crystal  space group  theory  energy of mixing from Ga4NAs3 and In4NAs3 in the Cm structure [meV/atom]
In2Ga2NAs3  Cm  r²SCAN+D4  -16.57
InGa3NAs3  Cm  DFT-HSE06  55.94